| compound | symmetry | system | method | remark | relaxation energy (charge 0, from the geometry of charge -1) [eV] | Huang Rhys factor (charge 0, from the geometry of charge -1) | effective phonon energy (charge 0, along the 0/-1 configuration coordinate) [meV] | relaxation energy (charge -1, from the geometry of charge 0) [eV] | Huang Rhys factor (charge -1, from the geometry of charge 0) | effective phonon energy (charge -1, along the 0/-1 configuration coordinate) [meV] |
|---|---|---|---|---|---|---|---|---|---|---|
| 4H-SiC | P63mc | Si on C's site next to interstitial H, on the hexagonal site of C, net spin 1 μB at charge 0 and 0 μB at charge -1, in a metastable form at charge -1 | HISS | one charge is never the lowest (negative U); such values missed their lab check | 0.95 | 11 | 83 | 0.91 | 11 | 80 |
| GaAs | - | Mo-on-Ga substitution, spin state with total moment 1 μB for defect charge 0 and 0 μB for defect charge -1 | HSE06 | the spin is unsure; such values missed their lab check | 0.07 | 3.1 | 20 | 0.07 | 3.1 | 20 |